DFT results

Ga substituting for Si (GaSi) (6-fold site) in Ni₁₂Zr₂Si₇ (P3̄) (1/14 substitution) was studied in DFT-PBEsol (remark: doubtful: the average over energy may be far from the value at the Fermi level itself, and can even change the other way), where its density of electronic states g(E) within roughly 0.4 eV on either side of the Fermi level equals 0.529 states/eV per atom.

Within DFT-r2SCAN, Sb substituting for Si (SbSi) in PtY₂Si₃ (P6/mmm) (1/12 substitution) is found to have a density of electronic states g(E) within roughly 0.4 eV on either side of the Fermi level of 0.303 states/eV per atom.